DFT results

Q: What does LDA give for rhombohedral GaN (space group R3m, No. 160) (+1.6% biaxial strain in the (0001) plane)?
A: The calculated electronic band gap is 1.6 eV.
When unstrained GaN (P63mc) is measured, the band gap is 3.3 eV (298 K).

Task: estimate the PET-OMAD-S (machine-learned potential) result for tetragonal BaCaZn (space group I4mm, No. 107).
Answer: lowest q = 0 optical phonon frequency ν$_{opt}$ (minus sign if imaginary) 71.85 cm⁻¹

Task: estimate the r²SCAN result for ZrIr2Ni (space group P4/mmm).
Answer: ρ(300 K) 13 uOhm cm

Q: What does HSE06 give for trigonal TaSi$_2$C$_3$ (space group P3m1, No. 156) (remark: doubtful: it includes the strain energy of another functional's geometry)?
A: The formation energy is 0.0 eV atom⁻¹.

Q: What does PET-OMat-S (machine-learned potential) give for tetragonal Sc$_4$RuCo (space group I422, No. 97)?
A: The second-order elastic constant C$_{44}$ is 9.99 GPa, the Poisson's ratio ν$_H$ in the Hill approximation is 0.388, the polycrystalline longitudinal sound velocity is 4.858 km s⁻¹, the polycrystalline shear wave velocity is 2.079 km s⁻¹ and the Debye temperature Θ$_D$ from the average sound velocity is 260.3 K.

Q: What does r²SCAN give for monoclinic W$_3$Te$_5$Se (space group Cm, No. 8) (remark: doubtful)?
A: The average electron effective mass is 0.63 m0.

Q: What does HSE06 give for tetragonal Sn$_2$PbSi (space group I$\bar{4}$2d, No. 122)?
A: The formation energy is 0.2 eV atom⁻¹.

Task: estimate the LDA result for Sr2Ag (space group I4/mmm) (on the lattice of Ba2Ag) (remark: doubtful).
Answer: near-Fermi-level density of states (DOS, window half-width ≈ 0.2 eV) 0.989 states/eV per atom

Task: estimate the r²SCAN result for tetragonal ordered Sr$_{1.5}$Ca$_{0.5}$Ga (space group P4/mmm, No. 123).
Answer: calculated electronic band gap 0.0 eV

Task: estimate the MACE-MPA-0 (machine-learned potential) result for K3AgCl4 (space group Cmmm) (remark: doubtful: it relaxed to a cell whose proportions differ from the given one's by over 8%).
Answer: bulk elastic modulus 14 GPa

Q: What does HLE16 give for tetragonal NaCd$_2$InS$_4$ (space group I$\bar{4}$2m, No. 121)?
A: The average electron effective mass is 0.35 m0.

Q: What does PBEsol give for hexagonal Ta$_6$BSi$_2$ (space group P$\bar{6}$2m, No. 189)?
A: The lowest q = 0 optical phonon frequency ν$_{opt}$ (minus sign if imaginary) is -80.07 cm⁻¹.

Q: What does PBEsol give for tetragonal TaRhPtZn (space group I$\bar{4}$m2, No. 119)?
A: The lowest q = 0 optical phonon frequency ν$_{opt}$ (minus sign if imaginary) is 132.0 cm⁻¹.

Task: estimate the PBEsol result for hexagonal Mg$_3$N$_2$ (space group P6$_3$/mmc, No. 194).
Answer: lowest q = 0 optical phonon frequency ν$_{opt}$ (minus sign if imaginary) 137.1 cm⁻¹

Q: What does HSE12 give for monoclinic ordered Sn$_{0.1}$Si$_{0.7}$Ge$_{0.2}$ (space group Cm, No. 8)?
A: The V/N is 22 Å^3/atom.

Task: estimate the HSE06 result for monoclinic Ru$_5$Ge (space group P2/m, No. 10) (+1% uniaxial strain along [010]) (remark: without LO-TO splitting).
Answer: ω$_{max}$(Γ) 273 cm⁻¹